formula & symmetry & case & method & remark & surface energy [J/m²] \\
\hline
NbPt2Pd6 & C2/m & (001) surface, 17.7 Å film & HISS & doubtful: it includes the strain energy of another functional's geometry & 1.47 \\